Q: What does DFT (PBEsol) give for ordered Hf<sub>0.5</sub>Zr<sub>0.5</sub>Se<sub>2</sub> (R-3m)?
A: The density of states at the Fermi level is 0.331 states/eV per atom.

Task: estimate the optB88-vdW result for WN (P6<sub>3</sub>/mmc).
Answer: density of states at the Fermi level 0.310 states/eV per atom